Simulation summary

With DFT-HSE06, we obtain for Rb2Na2MgCd3Bi4 (space group Fmm2) (remark: doubtful: it includes the strain energy of another functional's geometry) an enthalpy of mixing ΔH_mix from the P4mm end members RbNaMg2Bi2 and RbNaCd2Bi2 of -3.079 meV atom⁻¹.
With DFT-HSE06, we obtain for Rb2Na2Mg3CdBi4 (space group Fmm2, no. 42) (remark: doubtful: it includes the strain energy of another functional's geometry) an enthalpy of mixing ΔH_mix from the P4mm end members RbNaMg2Bi2 and RbNaCd2Bi2 of -3.465 meV atom⁻¹.